Calculated properties

[rVV10] monoclinic C₇H₄F₂Se (space group P2₁/m), under an applied pressure of 1 GPa (remark: doubtful: the cell isn't fully relaxed): hole mass (harmonic mean over directions) = 2.411 m_e
[DFT (PBEsol)] rhombohedral KLuTe₂ (space group R3̄m): hole mass (harmonic mean over directions) = 0.283 m_e
[r2SCAN meta-GGA] CuAsS (space group Pbcn): hole mass (harmonic mean over directions) = 0.204 m_e
[v2-sregTM] monoclinic Al₆As₅Sb (space group Pm): hole mass (harmonic mean over directions) = 0.294 m_e, median energy of the optical transitions = 4.383 eV
[GLLB-SC] monoclinic Sr₂GeS₃ (space group C2/c): hole mass (harmonic mean over directions) = 1.156 m_e
[rev-vdW-DF2] triclinic H₂InCl₅ (space group P1): hole mass (harmonic mean over directions) = 1.748 m_e
[DFT (PBEsol)] rhombohedral In₂Al₃P₅ (space group R3m): hole mass (harmonic mean over directions) = 0.301 m_e
[r2SCAN meta-GGA] C10H6P4O4 (space group Fmmm): hole mass (harmonic mean over directions) = 0.209 m_e
[DFT (PBEsol)] monoclinic SrZrSbPO₈ (space group Cm), lattice fixed to that of SrZrSbAsO₈ (remark: doubtful): hole mass (harmonic mean over directions) = 4.495 m_e
[DFT (PBEsol)] Sn2TiO4 (space group P42/mbc), +3% uniaxial strain along [110]: hole mass (harmonic mean over directions) = 0.802 m_e, energy relative to the unstrained cell = 4.214 meV/atom, uniaxial stress, positive in tension = 3.147 GPa
[r2SCAN meta-GGA] monoclinic Y₂C₃N₆ (space group C2/m) (remark: doubtful): hole mass (harmonic mean over directions) = 1.572 m_e
[revTPSS] monoclinic LaCN₂Cl (space group P2₁/m), (001) biaxial strain, ε = -1.2% (remark: doubtful): hole mass (harmonic mean over directions) = 0.906 m_e